Simulation summary

In2AsN (space group P-4m2, tetragonal), -2% biaxial strain in the (001) plane by r2SCAN -> V/N 21.0 Å³/atom